According to r2SCAN+rVV10 with HSE06 band edges, Ca(100)/WS₂(0001) (remark: this method failed a lab check: a barrier's change between two metals on one substrate) has an n-SBH of 0.489 eV and a p-SBH of 1.01 eV.